With PBEsol on HSE06 geometries, we obtain for a N–B defect pair (N_i–B_Al) in wurtzite aluminum nitride in P6_3mc (charge 0, spin 1/2, about Cs symmetry, nucleus: Al with 5 N at 1.92 to 2.07 Å, 2.07 Å from the atom with the most spin) (remark: the isotropic part lacks core polarization) a ²⁷Al isotropic hyperfine coupling constant of -9.37 MHz and an axial part b of the aluminum-27 hyperfine interaction (A∥ = A_iso + 2b) of 0.52 MHz.